We ran optB88-vdW//r2SCAN+rVV10 on the reaction CH3O3S* + H* → MeSO3H at a full inhibitor layer of methanesulfonic acid (bound by MeSO3H + OH* → CH3SO3* + H2O; 3.4 per nm²) on OH-terminated amorphous SiO2 (4.1 OH nm⁻²) (1.45 nm² of surface per supercell) (remark: r2SCAN+rVV10 missed its lab check on layers' densities and losses; one patch of a glass that a learned potential made; the products lie above the transition state; the slab has a lower form) and found that its activation barrier is 1.01 eV.